Simulation summary

formula	symmetry	case	method	γ_surf [J m-2]
ε-tantalum nitride	P-62m, No. 189	(10-10) slab, thickness t = 16.5 Å	PBEsol	2.97